First-principles data

| formula | space group | system | functional | remark | result |
|---|---|---|---|---|---|
| tetragonal intermetallic La$_5$Au | P4/mmm | - | r²SCAN | - | unit-cell parameter a 3.800 angstrom; lattice constant c 13.84 angstrom; crystallographic density D$_x$ 7.406 g/cm³; mean nearest-neighbour distance 3.472 angstrom; average nearest-neighbor distance around Au (CN = 8) 3.241 angstrom |
| Sr2CaSe3 | P-3m1 | - | GGA-PBEsol | - | average electron effective mass 0.37 mₑ |
| cubic lithium lutetium carbide (LiLuC) | F-43m | on the lattice of LiScC | HSE | - | computed energy gap 1.41 eV |
| tetragonal intermetallic Mg$_3$Sc$_4$Al | P4/mmm | - | optB86b-vdW | - | volume 21.7 Å³ per atom |
| orthorhombic Mg$_3$CdS$_3$Se | Pmm2 | - | PBEsol+D3(BJ)-ATM | - | average electron effective mass 0.22 mₑ |
| Ga6P3NSb2 | Cm | - | HSE | - | formation enthalpy -0.23 eV atom⁻¹ |
| hexagonal barium tantalum oxide (Ba$_4$Ta$_2$O$_9$) | P6$_3$/m | - | r2SCAN+D3(BJ)-ATM | without LO-TO splitting | maximum zone-center phonon frequency (no LO-TO splitting) 809 1/cm |
| rhombohedral NaPS$_2$ | R3m | - | GGA-PBEsol | - | lowest optical phonon frequency at Γ (imaginary shown as negative) -88.66 1/cm; mean high-frequency relative permittivity 13.86; static refractive index n(0) averaged over directions 3.723 |
| orthorhombic intermetallic TiTaW$_4$ | Cmmm | - | PET-OMAD-S (machine-learned potential) | - | bulk elastic modulus 231 GPa |
| trigonal Pt$_2$ZrS$_2$Se$_4$ | P3m1 | - | SCAN+rVV10 | - | DOS within ~0.2 eV of E$_F$ 0.105 states/eV per atom |
| tetragonal B$_5$N$_4$As | I-4 | - | GFN1-xTB (tight binding) | - | orientationally averaged effective hole mass (harmonic average) 0.807 mₑ; Hill-averaged shear modulus G$_H$ 247.8 GPa; modulus of elasticity (Hill average) 581.5 GPa; stiffness matrix element C11 603.5 GPa; stiffness matrix element C12 114.5 GPa |
| orthorhombic barium lead selenide (BaPb$_3$Se$_4$) | Cmmm | - | DD-RSH-CAM+SOC | - | computed energy gap 0.57 eV |